Calculated properties

We ran PBEsol ΔSCF on r2SCAN+rVV10 geometries on a surface Ru atom (bonded to 6 Al and 4 Ru, and to 2 C and Ru of the adsorbate; 0.2 Å above the adsorbate-free surface's top heavy atom) beside reacted Ru(EtCp)2 (split into C14H17Ru (on Al and Ru) and H (on Ru)) on clean RuAl(110) slab (surface coverage 1.00 nm⁻²) (remark: its lab check passed, but had no case like this; other products may be lower) and found that its core-level Ru 3d5/2 binding-energy shift (relative to the substrate's own line) is 0.46 eV.